Within r2SCAN+rVV10, CsI$_6$TiTl (space group P312) is found to have a centroid of the occupied Ti 3d PDOS (E$_{VBM}$ = 0) of -2.30 eV, a per-atom electron population of the occupied I(5p) states of 5.3 and a centroid of the occupied I 5p PDOS (E$_{VBM}$ = 0) of -1.56 eV.
Within r2SCAN+rVV10, Ag$_2$AuBr$_6$Tl (space group P1) is found to have a centroid of the occupied Au 5d PDOS (E$_{VBM}$ = 0) of -4.43 eV, a per-atom electron population of the occupied Br(4p) states of 5.4 and a centroid of the occupied Br 4p PDOS (E$_{VBM}$ = 0) of -2.49 eV.
Cl$_8$Ga$_2$NaRb (space group R$\bar{3}$) was studied in r2SCAN+rVV10, where its centroid of the occupied Cl 3p PDOS (E$_{VBM}$ = 0) equals -1.14 eV.
Na$_2$NpScTe$_4$ (space group P2/m) was studied in r2SCAN+rVV10, where its centroid of the occupied Te 5s PDOS (E$_{VBM}$ = 0) equals -10.77 eV, its per-atom electron population of the occupied Te(5p) states equals 4.8 and its centroid of the occupied Te 5p PDOS (E$_{VBM}$ = 0) equals -2.37 eV.